[r2SCAN+U] elpasolite K2NaCrF6: magnetisation = 0.25 T
[r2SCAN+rVV10] PbCr4Se8 (R-3m, rhombohedral): magnetisation = 0.39 T, spin polarisation at Fermi level = 67 %
[r2SCAN+rVV10] K3CePa2Te6 (C2/m, monoclinic): magnetisation = 0.13 T, spin polarisation at Fermi level = 97 %
[r²SCAN] Ni14GaGe (P4/mmm, tetragonal): magnetisation = 0.55 T, spin polarisation at Fermi level = -75 %